Computed values

a-InGaZnO4 obtained at a quenching rate of 270 K ps⁻¹, O atom (bonded to 2 In and 1 Ga; 3.01 Å from the defect) at interstitial H (charge +1; as a hydroxyl; nearest metals Zn at 2.6 Å, Ga at 2.7 Å, In at 2.7 Å, Zn at 2.7 Å and Zn at 2.8 Å) by LAK on r²SCAN geometries (remark: such values missed their lab check; a learned potential made the glass) → ¹⁷O NMR quadrupolar coupling parameter C_Q 5.21 MHz